First-principles data

With r2SCAN molecular dynamics, we obtain for one impact of a neutral 50 eV Ar atom on rearranged form of bare β-Si3N4(0001) (incident at 30° from the normal, on a line that passes 0.99 Å from N 1.7 Å below the top and 1.98 Å from Si 1.9 Å below the top, slab at 0 K, depths below the host's highest atom, negative above it) (remark: one trajectory, not a mean) a distance from the projectile to the nearest atom at 29.4 fs of 1.54 angstrom, a distance from the projectile to the nearest atom at 30.5 fs of 1.54 angstrom, a distance from the projectile to the nearest atom at 63.5 fs of 2.22 angstrom, a distance from the projectile to the nearest atom at 130.8 fs of 2.71 angstrom, a distance from the projectile to the nearest atom at 176.8 fs of 2.87 angstrom and a distance from the projectile to the nearest atom at 215.7 fs of 3.86 angstrom.

With r2SCAN molecular dynamics, we obtain for one impact of a neutral 25 eV Ne atom on p(2×2)-reconstructed clean Si(100) with buckled dimers (normal impact, in-plane distance from the aim point 1.79 Å for outermost-layer Si and 0.84 Å for Si at depth 1.4 Å, sample at 0 K, depths referenced to the topmost host atom, negative outward) (remark: one trajectory, not a mean) a distance from the projectile to the nearest atom at 0.8 fs of 3.30 angstrom, a distance from the projectile to the nearest atom at 5.1 fs of 2.77 angstrom, a distance from the projectile to the nearest atom at 9.3 fs of 2.32 angstrom, a distance from the projectile to the nearest atom at 13.6 fs of 2.01 angstrom, a distance from the projectile to the nearest atom at 18.1 fs of 1.84 angstrom and a distance from the projectile to the nearest atom at 22.9 fs of 1.44 angstrom.